| Compound | Symmetry | System | Method | Remark | Work function Φ [eV] |
|---|---|---|---|---|---|
| HgP2(11-20) | #194 | 9.9 Å film | HSE06 hybrid DFT | doubtful: this k-mesh is coarse for a metal | 5.25 |
| TiAuAl | I4mm | (110) surface, 6.2 Å film | r2SCAN meta-GGA | - | 4.36 |